Computed values

Formula	Symmetry	Case	Method	Remark	Result	expt.
Cd3Zn2Se2Te3	R3m	-	MACE-MPA-0+D3(BJ) (machine-learned potential)	-	ΔH_f -0.45 eV atom⁻¹	-
SrZrTi2O7	C2	-	hybrid DFT (HSE06)	-	mean atomic volume 14.7 Å³/atom	-
Ca2GeSe4	Cmmm	-	mBJ	-	effective mass of electrons 0.28 m0	-
WAl8	I4/mmm	+2% biaxial strain in the (001) plane	DFT (PBEsol)	-	calculated band gap E_g 0.00 eV	-
Li2Ta2SeTe3	P3m1	-	MACE-MPA-0 (machine-learned potential)	-	elastic stiffness c44 34.02 GPa; Hill-averaged Poisson ratio 0.239; polycrystalline longitudinal elastic wave velocity v_l 3.573 km s⁻¹; shear sound speed (polycrystalline) 2.093 km s⁻¹; Debye temperature from elastic constants 248.6 K	-
PdPt2AgO6	Cmmm	biaxial ε_∥ = +1.6%, (001) plane	DFT (r2SCAN)	-	mean atomic volume 11.9 Å³/atom	-
NiFe	Pm-3m	-	mBEEF	-	density of electronic states g(E) within roughly 0.2 eV on either side of the Fermi level 1.157 states/eV per atom; spin polarization around the Fermi energy -73.72 %; largest on-site spin moment 3.070 μ_B	Fe0.5Ni0.5 (alloy, Fm-3m): ordered moment = 2.6 μB (for Fe, neutron diffraction and magnetometry)
Ta4FeP	P4/mcc	+2.4% biaxial strain in (001), no Poisson relaxation	DFT (PBEsol)	-	density of electronic states g(E) within roughly 0.4 eV on either side of the Fermi level 0.879 states/eV per atom; E_strain 28.71 meV per atom; mean in-plane stress σ_∥ (positive = tensile) 11.92 GPa	-
Ti8CuPdZn2	I4/mmm	-	DFT (PBEsol)	-	mean atomic volume 15.5 Å³/atom	-
Mg5Pd4Fe	P4/mmm	-	hybrid DFT (HSE06)	-	spin polarization around the Fermi energy -6.58 %; largest on-site spin moment 3.205 μ_B	-
Y2SnTe4	Cm	-	hybrid DFT (HSE06)	-	min. Y–1NN distance 3.027 Å; maximum first-shell bond length around yttrium 3.163 Å	-
CuAl2-type iron digermanide	-	-	DFT (r2SCAN)	-	unit-cell edge length a 5.920 Å; unit-cell parameter c 4.909 Å; density 7.766 g/cm3; average distance from each atom to its closest neighbor 2.521 Å; min. Fe–1NN distance 2.454 Å; maximum first-shell bond length around iron 2.554 Å	a = 5.911, c = 5.001 Å (C16 type), density = 7.7 g/cm³ (tetragonal)
AgZnBi	C2/m	biaxial ε_∥ = -1.2%, (010) plane	HISS	-	mean atomic volume 23.0 Å³/atom	-
UNCl	P4/nmm	+3% uniaxial strain along [001], other dimensions held	DFT (r2SCAN)	doubtful	density of electronic states g(E) within roughly 0.2 eV on either side of the Fermi level 0.510 states/eV per atom; spin polarization around the Fermi energy 100 %	-
TiN2O6F2	P-3m1	-	SevenNet-0+D3(BJ) (machine-learned potential)	-	ΔH_f -0.97 eV atom⁻¹	-
Hf2TaTiO8	C222	-	LAK	doubtful: it includes the strain energy of another functional's geometry	ΔH_f -3.58 eV atom⁻¹	-